{"compound": "GaN(0001) surface with Cl at three-quarter coverage with respect to the top Ga layer", "system": "recoil ejection of N from the surface, nitrogen at a depth of 2.76 Å from the slab's highest atom, attached through 4 N–Ga bonds, recoiling perpendicularly outward, 0 K, 1.05 nm² cell", "method": "r2SCAN", "mean d_N-Ga to the surface prior to the kick [Å]": 1.97, "net Bader charge of the kicked nitrogen atom prior to recoil [e]": -1.56, "mean partial charge from Bader analysis on the gallium attached to it before momentum transfer [e]": 1.61}